crystal & space group & case & theory & remark & result \\
\hline
2H-Se₂W & - & chlorine–vacancy complex (Cl_Se–V_Se), 2H polytype, at the measured lattice, charge -1, atom: W with 1 Cl at 2.45 Å, 4 Se at 2.49 to 2.60 Å and 1 W at 2.78 Å, 2.4 Å from the defect & DFT-r2SCAN & - & net Bader charge on W in the ground state 0.92 e; shift in the QTAIM atomic charge of W from its value in the defect-free crystal -0.16 e \\
CTi & Fm3̄m, No. 225 & interstitial tungsten diffusion & DFT-r2SCAN & - & Bader charge of W in the lowest-energy configuration 1.62 e; W magnetic moment in the lowest-energy configuration 0.0 Bohr magnetons; relaxation volume in the lowest-energy state 24.9 Å3; shortest W–C interatomic distance in the most stable configuration 1.98 Å; shortest W–Ti interatomic distance in the most stable configuration 2.39 Å \\
clean W(110) & - & surface W atom (bonded to 10 W, and to 3 C of the adsorbate; 0.1 Å above the adsorbate-free surface's top heavy atom) beside reacted hexafluorobutadiene (split into 3 × F (on W) and C4F3 (on W)), at a coverage of 0.88/nm² & r2SCAN on r2SCAN+rVV10 geometries & other products may be lower & W Bader charge (ground state) 0.38 e; Bader charge on W in the core-hole state, including the charge of the hole -0.20 e \\
Mo₂N & I4₁/amd, No. 141 & tungsten at the molybdenum position (W_Mo) & DFT-r2SCAN & - & QTAIM atomic charge q(W) 0.85 e; W site moment, m(W) 0.0 Bohr magnetons; relaxation volume 1.5 Å3; minimum W-N distance 2.08 Å; minimum W-Mo distance 2.67 Å \\
one W atom on free-standing monolayer 1H-MoS2 with two S vacancies, one in each face and as close as they can be, at 6% biaxial tension & - & where it lands & r2SCAN+rVV10 & - & electrons lost by W according to Bader charge analysis 0.14 e; atomic moment of tungsten by Hirshfeld analysis 0.33 Bohr magnetons; net magnetic moment (spin) 2 Bohr magnetons; shortest W-Mo distance 2.47 Å \\
bare Rh(111) & - & W atom (bonded to 6 F, and to Rh of the surface) of intact adsorbed WF6, coverage 1.01 per nm² & r2SCAN on r2SCAN+rVV10 geometries & - & W Bader charge (ground state) 2.91 e; Bader charge on W in the core-hole state, including the charge of the hole 2.55 e; Bader electron gain ΔN of the adsorbate in response to core ionization (overestimates the transferred charge) 1.12 \\
amorphous Al₂O₃ layer between (110)-oriented tungsten electrodes with an additional 6.2 oxygen atoms per square nanometre & - & W atom (bonded to 3 O at 2.05 to 2.38 Å and 8 W at 2.63 to 3.29 Å; in the electrode's outer plane) in a stack & DFT-r2SCAN & one small model of the interface; the stack has a lower, rebuilt form & W Bader charge (ground state) 0.70 e \\
TiAl3 & I4/mmm & W on Al's site, the lowest of the inequivalent sites & DFT-r2SCAN & - & QTAIM atomic charge q(W) -1.72 e; W site moment, m(W) 0.0 Bohr magnetons; relaxation volume -0.4 Å3; minimum W-Ti distance 2.73 Å; minimum W-Al distance 2.84 Å \\